When a substitutional tellurium impurity at the oxygen site (Te_O) in m-zirconium(IV) oxide (oxygen site having 4 zirconium neighbours, mean distance 2.21 Å, excess of spin-up over spin-down worth 0 μB at charge +4 and 1 μB at charge +3) is calculated with DD-r2SCAN + one-dimensional multiphonon theory with HSE06 coupling (remark: it has rearranged away from the named sites; one charge is never the lowest (negative U); an unsure charge correction; from an extrapolated curve; other routes probably dominate; such values missed their lab check badly, and real capture can be far faster), the electron capture cross section by direct multiphonon emission at 300 K for the defect in charge state +4 is 6.4e-18 cm².

When Mg on Ga's site in β-Ga2O3 (C2/m) (on the 4i site with 6 O neighbours at a mean 2.00 Å) is calculated with DD-RSH-CAM (remark: a lower state may be missing; the carriers may be the host's own; a charge may not be stable; a further charge may be stable; this method missed its lab check), the maximum stable charge state is 1 e.

We ran r2SCAN+rVV10 on Ce:Hf0.5Zr0.5O2 in the antipolar Pbca phase, 6.25 cation% Ce (Hf15Zr15Ce2O64 SQS supercell, one configuration, matched to the polar phase's (001) plane at +1% biaxial strain, own lowest-energy orientation) and found that its mean Bader charge on Ce atoms is 2.41 e, its mean Bader charge on Hf atoms is 2.73 e, its mean Bader charge on Zr atoms is 2.69 e and its mean Bader charge on O atoms is -1.35 e.

When an O atom (bonded to N, and to Al of the surface) of intact adsorbed NO on bare NiAl(110) (coverage 1.08 per nm²) is calculated with PBEsol ΔSCF on r2SCAN+rVV10 geometries (remark: not checked against measurements), the shift in O 1s core ionisation energy (binding energy plus adsorbate-free surface work function) relative to oxygen attached to 2 H in H2O gas is -4.27 eV.

When hydrogen diffusing interstitially in GaN (gallium mononitride) (path: the lowest for long-range travel within one plane, charge +1) is calculated with DFT-HSE06 (remark: not checked against measurements), the Em is 1.06 eV.

When a C atom (bonded to 3 F and C) of gaseous trifluoroacetylacetone (enol) (Htfac) (molecule in vacuo) is calculated with RPBE ΔSCF on r2SCAN+rVV10 geometries, the carbon 1s ionisation energy referred to the vacuum level and calibrated against one measured line is 297.83 eV and the C 1s chemical shift referenced to the carbon atom bonded to 4 H in the free CH4 molecule is 6.99 eV.

When (1-ethyl-1,4-cyclohexadiene)(ethylbenzene)ruthenium adsorbed on amorphous SiO2 with 4.1×10¹⁴ OH/cm² (in-plane cell area 1.45 nm²) is calculated with r2SCAN+rVV10 (remark: one patch of a glass that a learned potential made; the reference surface relaxed to a lower form; the slab has a lower form), the shortest adsorbate–surface Ru–H distance (Ru of the adsorbate, H of the surface) is 2.38 Å, the maximum relative elongation of the molecule's Ru–C bonds on adsorption is 5 % and the net Bader charge of the adsorbed molecule is 0.13 e.

We ran PBEsol ΔSCF on r2SCAN+rVV10 geometries on a Co atom (in C6H5CoO; bonded to 6 C, and to 3 W of the surface) of the adsorbed product of the step CoCp(CO)2 → Co(C5H5)(CO)* + CO* on uncovered (110) face of tungsten (0.88 nm⁻² coverage) (remark: its lab check passed, but had no case like this; its calibration, in a metal, may not carry over; the product may have lower forms; less sure for a transition metal in a compound) and found that its Co 2p3/2 core-level binding energy relative to EF (calibrated against one experimental peak) is 779.04 eV.

We ran TASK on r2SCAN geometries on crystalline InGaZnO4 (R3m) containing 7.7×10²⁰ cm⁻³ of substitutional Be on 6.25% of the Zn positions (layered Ga/Zn ordering, periodically repeated neutral impurities, r2SCAN lattice of the pure host crystal, spin-orbit coupling not included) (remark: not checked against measurements) and found that its M_rms·V_cell for dopant scattering of electrons (q = 0.60 Å⁻¹, states 1.09 eV from Ec) is 19 eV Å³.

We ran r2SCAN+rVV10 on Zr impurity replacing Hf at the 180° DW on (010) in the polar o-phase (Pca2_1) of Hf0.5Zr0.5O2 (with the tetragonal pattern kept and the polar layers in register, cations ordered in planes that alternate along c, at -2% biaxial strain across the polar axis, charge 0, defect at (0, 0, 0) of the non-polar parent's cell, one defect per 53 Å² of wall) (remark: not checked against measurements) and found that its Eb to the domain wall (positive if attractive) is 0.076 eV and its magnitude of the energy change of the defect from one domain to the other is 0.000 eV.

When an O atom (bonded to 1 In and 2 Ga; to 2 Ga and 1 Zn without the defect; 2.51 Å from the defect) at an O vacancy (charge 0; the missing O was bonded to 1 In, 1 Ga and 1 Zn; nearest metals Zn at 1.7 Å, Ga at 1.7 Å, In at 2.5 Å, Ga at 2.6 Å and In at 2.9 Å) in amorphous InGaZnO4 is calculated with DFT-r2SCAN (remark: not checked against measurements; a learned potential made the glass; includes a lasting rearrangement of the glass; with the core hole its sign may differ), the initial-state O 1s core-level shift (CLS) from the mean O binding energy in the defect-free film is 0.60 eV and the initial-state chemical shift of the O 1s XPS binding energy from the same atom's defect-free value is 0.32 eV.

When the reaction Si-O + NH3 → Si-NH2 + H-O of one molecule with one Si-O bond in a-SiO_x with x = 1.75 (simulation cell: Si40O70) (TS for attack on Si with 4 O ligands, at one bond of length 1.63 Å selected for a low transition state, leaving O attached to 2 Si at 137° relative to the bond) is calculated with r2SCAN+rVV10 (remark: the glass is a bond-switching model), the imaginary-mode wavenumber with the rest of the host held rigid is 724 cm⁻¹, the Si–O distance for the scissile bond (attacked to departing atom) is 2.29 Å, the separation between the Si under attack and the incoming molecule's N is 1.80 Å, the d(N_molecule–H_transferred) is 1.23 Å and the r(leaving O···transferred H) is 1.25 Å.

We ran PBE0-D3(BJ)//ωB97X-D3(BJ) on the gas-phase dissociative ionization e⁻ + SiH2Cl2 → SiH2Cl + Cl⁺ + 2 e⁻ (remark: not checked against measurements) and found that its 0 K thermochemical threshold energy is 17.59 eV.

We ran DFT-r2SCAN on wurtzite-structure ZnO with 8.33% cation-site occupancy by aluminum and 4.17% charge-compensating metal-site vacancies (zero pressure, one Zn42Al4O48 SQS) (remark: not checked against measurements) and found that its static relative permittivity εr normal to c at constant strain is 8.50 and its static dielectric constant along c at fixed strain is 9.57.

We ran r2SCAN+rVV10 on EtOH adsorbed on fluorinated rutile TiO2(110), with 5.2 terminal F and 5.2 bridging F per nm² (adsorbed without dissociation, 0.87/nm²) (remark: the surface is metastable, as it has a lower form) and found that its min. d(O–Ti), adsorbate O to surface Ti is 2.20 Å, its length of the shortest O-H···F H-bond, measured from the adsorbate H atom to the acceptor is 1.69 Å, its largest Δr(C–O) upon adsorption is 0.027 Å and its largest Δr(O–H) upon adsorption is 0.020 Å.

When the reaction [C2H3O2]* + Hf(NMe2)4 → NMe2* + [C2H3O2]Hf(NMe2)3* (Hf(NMe2)4 = tetrakis(dimethylamido)hafnium) at a full inhibitor layer of acetic acid (bound by AcOH → C2H3O2* + H*; 3.2 per nm²), less one molecule per cell, on bare C54-TiSi2(001) (1.57 nm² cell, gas at 10 Pa) is calculated with transition-state theory on rev-vdW-DF2//r2SCAN+rVV10 (remark: not checked against measurements; an unconfirmed saddle; the slab has a lower form; with estimated vibrations), the log10 k_fwd (k_fwd in s⁻¹, adsorbed reactant) at 250 °C is -0.9.